Calculated properties

| Formula | Space group | System | Functional | Remark | Result | measured |
|---|---|---|---|---|---|---|
| arsenopyrite (iron arsenic sulfide) | - | pressurized to 4.5 GPa | PET-OMAD-S (machine-learned potential) | without LO-TO splitting | highest zone-center phonon frequency 481 cm⁻¹ | - |
| InGaNBi | Pm, No. 6 | - | hybrid DFT (HSE06) | - | calculated band gap 0.00 eV | - |
| Tl<sub>4</sub>LiF<sub>5</sub> | I4/m, No. 87 | - | r2SCAN+rVV10 | - | mean electron effective mass 0.35 electron masses | - |
| Cu<sub>2</sub>PtLa | R3m, No. 160 | - | DFT (PBEsol) | - | lowest optical phonon at the zone centre (negative if imaginary) 77.01 cm⁻¹ | - |
| Al<sub>2</sub>In<sub>4</sub>AsPSb<sub>4</sub> | C2, No. 5 | pressurized to 1 GPa | DFT (r2SCAN) | - | lowest optical phonon at the zone centre (negative if imaginary) 39.90 cm⁻¹ | - |
| Mg<sub>5</sub>PbSe<sub>6</sub> | C2/m, No. 12 | - | HSE03 | - | mean electron effective mass 0.39 electron masses | - |
| CsRbLi2Hg2Te4 | Cmm2 | - | r2SCAN+D3(BJ)-ATM | - | mean electronic relative permittivity 5.033; long-wavelength refractive index (mean over directions) 2.243 | - |
| MoPAs | Cmc2<sub>1</sub>, No. 36 | -1.5% biaxial strain parallel to (001) | MACE-MPA-0 (machine-learned potential) | without LO-TO splitting | highest zone-center phonon frequency 383 cm⁻¹ | - |
| YInTe<sub>2</sub> | R3m, No. 160 | - | MACE-MPA-0 (machine-learned potential) | - | formation energy -1.00 eV per atom | - |
| Ti<sub>2</sub>Ta<sub>2</sub>CN<sub>3</sub> | Pm, No. 6 | - | MACE-MPA-0 (machine-learned potential) | - | lowest optical phonon at the zone centre (negative if imaginary) 110.4 cm⁻¹ | - |
| LiNbO3 | P4mm | - | TASK | - | calculated band gap 2.94 eV | LiNbO3 (R3c): band gap 4.0 eV (approximate value) |
| VTaSr<sub>3</sub>O<sub>8</sub> | R3m, No. 160 | - | DFT (r2SCAN) | - | lowest optical phonon at the zone centre (negative if imaginary) -132.6 cm⁻¹; mean electronic relative permittivity 3.457; long-wavelength refractive index (mean over directions) 1.859; birefringence (extraordinary less ordinary index) 0.027 | - |
| C<sub>2</sub>GeSi<sub>5</sub> | Pmm2, No. 25 | - | hybrid DFT (HSE06) | - | density of states within about 0.4 eV of the Fermi level 0.027 states/eV per atom; highest zone-centre vibration of the computed cell 837.7 cm⁻¹ | - |
| Ta2Ru3In | P4/mmm | - | hybrid DFT (HSE06) | - | formation energy -0.52 eV per atom | - |
| RbKPdBr2Cl2 | P2/m | - | PET-MAD-S 1.6 (machine-learned potential) | - | volume 32.8 Å³ per atom | - |
| AlMn<sub>2</sub>Ge | I4mm, No. 107 | ε_[110] = +2%, uniaxial | SevenNet-l3i5 (machine-learned potential) | - | volume 14.3 Å³ per atom | - |
| Ga2GeS | I-42d | - | DFT (PBEsol) | - | formation energy -0.31 eV per atom | - |
| MnTiF<sub>6</sub> (manganese hexafluorotitanate) | R-3, No. 148 | - | DFT (PBEsol) | - | lowest optical phonon at the zone centre (negative if imaginary) 57.20 cm⁻¹ | - |
| Co<sub>2</sub>VNbTi<sub>8</sub> | I4/mmm, No. 139 | +2% biaxial strain parallel to (001) | hybrid DFT (HSE06) | - | calculated band gap 0.00 eV | - |
| ZnIn2SiP4 | I-42m | - | hybrid DFT (HSE06) | - | calculated band gap 2.29 eV | - |
| Sc2HfGaC | P4/mmm | - | DFT (r2SCAN) | - | formation energy -0.76 eV per atom | - |
| AlCoRuTa | P4mm, No. 99 | - | DFT (PBEsol) | doubtful | Drude plasma energy (along c) 1.997 eV; resistivity times mean free path, ρλ (along c) 47.39 10⁻¹⁶ Ω m² | - |
| ZrSi (zirconium monosilicide) | Pm-3m, No. 221 | - | DFT (r2SCAN) | - | density 5.448 g/cm³; mean distance to the nearest neighbour 2.869 Å; lattice constant a 3.313 Å; shortest distance from Zr to another atom 2.869 Å | ZrSi (B27 orthorhombic, Pnma): density 5.56 g/cm³ |
| YAgS2 | P2/m | - | DFT (PBEsol) | - | volume 22.3 Å³ per atom | - |
| MoMg<sub>3</sub>O<sub>6</sub> | R3, No. 146 | - | HSE06+BSE | - | binding energy of the lowest direct exciton 1.500 eV; energy of the lowest bright exciton 2.898 eV | - |
| FeMn<sub>3</sub>Co<sub>4</sub> | Im-3m, No. 229 | - | r2SCAN+rVV10 | - | net magnetic moment 2.14 μB per atom | - |
| orthorhombic mercuric oxide | - | +2% biaxial strain parallel to (001) | r2SCAN+D3(BJ) | without LO-TO splitting | highest zone-center phonon frequency 600 cm⁻¹ | - |
| Ga<sub>2</sub>Pd<sub>3</sub>B | Pmm2, No. 25 | - | DFT (PBEsol) | - | lowest optical phonon at the zone centre (negative if imaginary) 60.25 cm⁻¹ | - |
| CdSnSe2 | P4/mmm | - | SCAN | - | density of states within about 0.2 eV of the Fermi level 0.161 states/eV per atom; mean Fermi velocity 7.842 10⁵ m/s | - |
| TiScMg | P4/nmm, No. 129 | - | r2SCAN+rVV10 | - | density of states within about 0.2 eV of the Fermi level 1.118 states/eV per atom | - |
| Mg<sub>4</sub>Sb<sub>2</sub>O | I4/mmm, No. 139 | - | DFT (PBEsol) | - | lowest optical phonon at the zone centre (negative if imaginary) 84.24 cm⁻¹ | - |
| RhMoZrHf | P4mm, No. 99 | - | optB86b-vdW | - | volume 17.7 Å³ per atom | - |